DFT results

tetragonal RhZrHf2 (P4/mmm) | PBEsol+DMFT | largest local d moment surviving at long times in the paramagnet: 0.067 Bohr magnetons | largest unscreened (instantaneous) d-shell local moment: 1.231 Bohr magnetons | quasiparticle mass renormalization: 1.026